CaRu2B2 (calcium ruthenium boride) [I4/mmm, #139], no spin; r²SCAN; cell volume per atom: 15.5 Å3/atom
Ca4Bi2Sb [I4/mcm]; GGA-PBE; mass per unit volume: 5.01 g cm⁻³; signed distance to the hull of all other phases (positive above): 81 meV atom⁻¹; E_coh: 3.02 eV per atom; density of states at the Fermi energy: 0.35 per eV per atom